Calculated properties

- gas-phase reaction Ge(OEt)4 + H2O → Ge(OH)(OEt)3 + EtOH: ωB97M(2)//PBE0-D3(BJ) (remark: not checked against measurements; the barrier from the reactants' complex may be much higher) activation enthalpy at 298 K (one step, from separated reactants) 54.3 kJ/mol
- near-interface oxygen vacancy in a-Al2O3/a-In3GaZn2O8, 1.2 Å into the amorphous Al2O3 from interface 1, at a site bonded to 3 Al: r2SCAN (remark: one site in one model; shallow levels aren't counted; a lower structure may be missing) stable charge across the gap of amorphous In3GaZn2O8 2 e
- Sb_6 on the (101) surface of α-cristobalite SiO2 bearing 4.9 F atoms per nm², lowest form found, unreacted with the surface: rev-vdW-DF2 (remark: the same calculation in r2SCAN+rVV10 missed its lab check) binding energy per atom against isolated adatoms (positive if bound) 2.29 eV, energy to detach one atom as an isolated adatom 2.77 eV, binding energy per atom against free atoms (positive if bound) 2.45 eV, energy to split into adsorbed clusters of 4 and 2 atoms 1.15 eV, energy to split into adsorbed clusters of 3 and 3 atoms 2.72 eV
- F/NH-terminated amorphous Si3N4 (4.3 F nm⁻², 4.3 NH nm⁻²), reaction Hf(NMe2)4 → Hf(NMe2)3* + NMe2* (opening one of the surface's Si-N bonds; Hf(NMe2)4 = tetrakis(dimethylamido)hafnium), 1.16 nm² cell: ωB97M-V//r2SCAN+rVV10 (remark: not checked against measurements; its edge-sharing tetrahedra may be unusually reactive; one patch of a glass that a learned potential made; the slab has a lower form) reaction energy (from the separated reactants to the adsorbed products) -1.53 eV
- underdense amorphous InGaZnO4 of density 5.24 g/cm³, Zn atom (bonded to 4 O; 3.67 Å from the defect) at interstitial H (charge -1; as a hydroxyl; nearest metals Zn at 2.4 Å, Zn at 2.5 Å, Zn at 2.6 Å, In at 3.1 Å and Ga at 3.3 Å): r2SCAN (remark: not checked against measurements; a learned potential made the glass; metals trap two of the electrons, and in HSE06 such forms are almost never as stable as charge +1; includes a lasting rearrangement of the glass; without the cell's charged background, about 0.2 eV higher per unit of positive charge; with the core hole its sign may differ) initial-state Zn 1s binding-energy shift (relative to its element's mean in the defect-free film) 0.34 eV, initial-state Zn 1s binding-energy shift (relative to the same atom without the defect) 0.62 eV
- a bilayer of H-MoSTe (S-Mo-Te from the bottom) on MoSe2 in AbA BaB stacking, sites lettered from the bottom, anions in capitals, strained to a common lattice: r2SCAN+rVV10 (remark: not checked against measurements) valence band maximum relative to the vacuum above (at Γ) -3.897 eV, share of the valence band maximum on layer 1 from the bottom 59 %, share of the valence band maximum on layer 2 from the bottom 41 %, conduction band minimum relative to the vacuum above (at 0.56 of the way from Γ to K) -3.338 eV, share of the conduction band minimum on layer 1 from the bottom 3 %, share of the conduction band minimum on layer 2 from the bottom 97 %
- N2H4* on PhEt-covered Mo(110) (1.7 PhEt nm⁻²), 1.75 nm² cell, PhEt: ethylbenzene: r2SCAN+rVV10//rev-vdW-DF2 (remark: the same calculation in rev-vdW-DF2 missed its lab check on clean surfaces; the search may have missed a lower arrangement of the layer) adsorption energy (negative if bound) -1.37 eV
- the gas-phase reaction MoCl5(OEt) → MoCl5 + OEt: a collision-limit estimate on r2SCAN-D4//PBE0-D3(BJ) (remark: not checked against measurements) log10 of an upper bound on the high-pressure rate constant in s⁻¹ (200 °C) -3.3, log10 of an upper bound on the high-pressure rate constant in s⁻¹ (300 °C) 0.8, log10 of an upper bound on the high-pressure rate constant in s⁻¹ (400 °C) 3.7